r²SCAN gives In3Al2N2As3 (space group R3m, rhombohedral) a density of 5.261 g/cm³, a mean distance to the nearest neighbour of 2.255 Å, a lattice constant a of 3.836 Å, a lattice constant c of 48.38 Å and a mean distance from the N site to its 4 nearest neighbours of 2.214 Å.